First-principles data

formula & symmetry & system & functional & remark & result \\
\hline
VPd$_2$ & Cmcm, orthorhombic & - & HSE06 & doubtful; without LO-TO splitting & highest optical phonon frequency at Γ 228 1/cm \\
ordered Tl$_2$PtSTe$_{0.5}$Se$_{0.5}$ & Cm, monoclinic & - & PET-OMAD-S (machine-learned potential) & - & formation energy from the elements -0.32 eV atom⁻¹ \\
ordered In$_{0.2}$Ga$_{0.8}$Sb & R3m, rhombohedral & +1.2% biaxial strain in the (0001) plane & PBEsol & without LO-TO splitting & highest optical phonon frequency at Γ 211 1/cm \\
KYSeTe & R3m & - & PBEsol & - & formation energy from the elements -1.57 eV atom⁻¹ \\
ScTiP2 & R-3m & at 20 GPa & PBEsol+DMFT & - & long-time d-shell moment in the paramagnet (maximum over sites) 0.130 Bohr magnetons; maximum instantaneous local moment of a d shell 1.582 Bohr magnetons; ratio of the quasiparticle effective mass to the band mass 1.105 \\
zinc blende Si$_{0.5}$Ge$_{0.5}$ & F$\bar{4}$3m, cubic & -1.2% biaxial strain in the (110) plane & Tersoff (force field) & - & volume 20.9 Å^3/atom \\
CsAgC2 & P4/mmm & - & optB88-vdW & - & electron effective mass m* 0.50 m₀ \\
PdPt$_5$Cu$_2$ & I4/mmm, tetragonal & - & PBEsol & - & formation energy from the elements -0.07 eV atom⁻¹ \\